{"formula": "short-circuited Ru(0001)/Hf0.5Zr0.5O2(001)/Ru(0001) capacitor with a polar Pca2_1 film", "case": "8 cation planes thick, ordered alloy, hcp Ru strained to fit the film, abrupt single-domain model, polarization counted from cubic fluorite, polarized from bottom to top, with one O vacancy in the outermost layer at the bottom interface, one per 79 Å², neutral cell", "xc": "PBEsol with a finer k-mesh on r2SCAN+rVV10 geometries", "remark": "not checked against measurements; the electrode is strained by up to 5.9%", "vacancy formation energy E_f (O2 reference at 0 K, no correction) [eV]": 3.30}
{"formula": "gas-phase ion-pair formation e⁻ + Si(NMe2)3(OiPr) → Si(NMe2)3⁺ + OiPr⁻ + e⁻", "xc": "B2GP-PLYP-D3(BJ)//ωB97X-D3(BJ)", "remark": "not checked against measurements", "0 K thermochemical limit for the reaction [eV]": 8.31}
{"formula": "beta-Ga2O3", "sg": "C2/m, no. 12", "case": "interstitial C, net spin 1 μB at charge -1 and 0 μB at charge -2", "xc": "DFT-HSE06", "remark": "such barriers missed their lab check, and real ones can be far lower", "classical electron capture barrier at charge -1 from the configuration coordinate diagram [eV]": 0.13, "Eb (Marcus), electron capture, q = -1 [eV]": 0.12}
{"formula": "NiAl", "sg": "Pm-3m, no. 221", "case": "free-standing 0.72 nm thick (100) film, 5 atomic layers, both faces Al-terminated, with 6.1 Cl atoms/nm² adsorbed in an ordered layer on the top face, 300 K, current along [011]", "xc": "RPBE on rescaled r2SCAN geometries", "remark": "not checked against measurements; for the clean film: a slightly lower magnetic state may exist", "ballistic conductance normalized to the clean-film value in the same crystallographic direction": 0.659}
{"formula": "the reactant complex of the gas-phase abstraction TiCl4 + SiCl3 → TiCl3 + SiCl4", "case": "doublet", "xc": "PBE0-D3(BJ)//ωB97X-D3(BJ)", "remark": "not checked against measurements", "enthalpy minus the summed enthalpies of the isolated reactants, all at 298 K [kJ/mol]": -21.8}
{"formula": "polar dissociation of an isolated SnClBr molecule to SnCl⁺ and Br⁻ by electron impact", "xc": "CCSD(T)//ωB97X-D3(BJ)", "remark": "not checked against measurements", "0 K thermochemical limit for the reaction [eV]": 7.23}
{"formula": "isolated neutral Li–Cs atom pair", "case": "lowest electronic state found, head-on collision, by centre-of-mass energy", "xc": "scalar-relativistic Hartree-Fock", "remark": "not checked against measurements", "minimum interatomic separation R_min in a collision at 1000 eV [Å]": 0.3454, "minimum interatomic separation R_min in a collision at 3000 eV [Å]": 0.2097}
{"formula": "CO* → C* + O* on CO-precovered Ru(0001) (5.9 CO/nm²)", "case": "1.02 nm² cell", "xc": "r2SCAN+rVV10//rev-vdW-DF2", "remark": "the same calculation in rev-vdW-DF2 missed its lab check on clean surfaces' barriers", "activation energy from the adsorbed reactant [eV]": 2.06, "reverse activation energy relative to the separately adsorbed products [eV]": 2.32, "transition-state destabilisation relative to the clean surface, both energies referenced to the gas (positive = less stable) [eV]": 0.15}